First-principles data

Ba2CdZnO2S2 in P3m1 was studied in r²SCAN, where its cell volume per atom equals 22.7 Å^3/atom.
Within GGA-PBEsol, Zr6IrSb2 in P-62m, no. 189 is found to have a cell volume per atom of 21.2 Å^3/atom.
Within optPBE-vdW, HfPd2In in P4/mmm (under +1.6% of biaxial strain in the (001) plane (on the ordered crystal's own axes)) is found to have a near-Fermi-level density of states (DOS, window half-width ≈ 0.4 eV) of 0.546 states/eV per atom.
Within rev-vdW-DF2, Sn2Ge2SeS5 in P2_1, no. 4 is found to have a ΔHf of -0.47 eV/atom.
Within N12, the (11-20) surface of Mg2CdHgSe4 in P3m1 (4.3 Å film) is found to have a calculated lowest direct band-gap energy E_dir of 2.310 eV.
Within HSEsol, Ba2MgAg3Zn4 in P-4m2, no. 115 is found to have a near-Fermi-level density of states (DOS, window half-width ≈ 0.4 eV) of 0.499 states/eV per atom.
Na replacing Ca (NaCa) in CaNbO3 in R3c, no. 161 (1 in every 6 substituted) was studied in r²SCAN, where its substitution energy E_sub equals 0.91 eV.
Within r2SCAN+SOC, a (010)-oriented TiV2WN2 surface in Imm2, no. 44 (8.4 Å thick film) is found to have a vacuum work function of 3.82 eV.
A neutral Ga-on-Al antisite (GaAl) (next to 3 P and 1 Sb) in Ga3Al2P2Sb3 in R3m, no. 160 (relative to the pure elements, supercell of 30 atoms) was studied in MS1 (remark: doubtful: it includes the strain energy of another functional's geometry), where its E_form equals 0.60 eV.
Within HSE06, TaMoRuCo4Rh in Amm2, no. 38 is found to have a calculated band gap Eg of 0.00 eV.
a (10-11)-oriented TiRh3 surface in P6_3/mmc, no. 194 (9.5 Å thick film) was studied in HSE06, where its vacuum work function equals 4.36 eV.
Within r²SCAN, V5SeS3 in Cm is found to have a ρ_calc of 5.482 g/cc, a nearest-neighbor distance averaged over all atoms of 2.363 angstrom, a unit cell dimension a of 12.68 angstrom, a cell length b of 3.205 angstrom, a unit-cell edge length c of 8.902 angstrom and a β (conventional cell) of 133.9 deg.
A neutral Cd interstitial in Mg2CdZn3O6 in Pm (24-atom cell, from the pure elements) was studied in PET-OMat-S (machine-learned potential), where its E_form equals 3.55 eV.
Li2In4Bi2SeS3 in C2 was studied in PET-OMAD-S (machine-learned potential), where its cell volume per atom equals 27.4 Å^3/atom.
Sc3PdGa5 in P31m, no. 157 was studied in r2SCAN+D3(BJ)-ATM, where its near-Fermi-level density of states (DOS, window half-width ≈ 0.4 eV) equals 0.260 states/eV per atom.
Within PET-OMat-S (machine-learned potential), a neutral Ga monovacancy (VGa) (12-fold site) in ZrFeGa5 in P4/mmm, no. 123 (relative to the pure elements, supercell of 28 atoms) is found to have an E_form of 0.92 eV.
Within PET-OMat-S (machine-learned potential), As replacing N (AsN) in NiCN2 in Cmcm, no. 63 (1 in every 16 substituted) is found to have a substitution energy E_sub of 2.70 eV.
A neutral Ir monovacancy (VIr) in Ti3Ir in Fm-3m, no. 225 (32-site supercell) was studied in r2SCAN+rVV10, where its near-Fermi-level density of states (DOS, window half-width ≈ 0.4 eV) equals 1.232 states/eV per atom.
Within r²SCAN, S substituting for C (site 5 of 8) in TaNbC2 in R3m (4.17% S) is found to have a near-Fermi-level density of states (DOS, window half-width ≈ 0.4 eV) of 0.329 states/eV per atom.
A neutral Au-on-Pd antisite in SrPd3Au2 in P6/mmm (36-atom cell) was studied in r2SCAN+SOC, where its near-Fermi-level density of states (DOS, window half-width ≈ 0.4 eV) equals 0.500 states/eV per atom.
HfSnS2Te2 in P-3m1 was studied in r2SCAN+D3(BJ), where its unit cell dimension a equals 3.797 angstrom and its unit-cell edge length c equals 12.66 angstrom.
Within HSE06, a neutral Mg monovacancy (VMg) in MgYAgCu in F-43m, no. 216 (relative to the pure elements, supercell of 32 atoms) (remark: doubtful: it includes the strain energy of another functional's geometry) is found to have an E_form of 1.83 eV.
Within GGA-PBEsol, a (100)-oriented TaRuCu2 surface in I4/mmm, no. 139 (5.4 Å thick film) is found to have a near-Fermi-level density of states (DOS, window half-width ≈ 0.2 eV) of 0.929 states/eV per atom.
A (001) surface slab of ZrTaSi (approximately 7 Å thick, indexed in the ordered unit cell, with Hf on the outermost Zr sites) was studied in mBEEF, where its calculated band gap Eg equals 0.00 eV.